formula, symmetry, case, method, result
WIr3, No. 221, -, DFT-r2SCAN, ρ_calc 21.79 g/cm^3; average nearest-neighbor distance 2.736 angstrom; unit-cell edge length a 3.870 angstrom; mean bond length between the Ir site and its 12 nearest neighbours 2.736 angstrom
ordered Cs0.5Rb0.5CaBi, No. 99, -, DFT-r2SCAN, ΔEf -0.90 eV/atom
Hf2ZnN, No. 166, (0001) in-plane biaxial strain of -2.4%, DFT-r2SCAN, cell volume per atom 15.0 Å³/atom
AuAlSe2O8, No. 12, -, SevenNet-0 (machine-learned potential), cell volume per atom 15.5 Å³/atom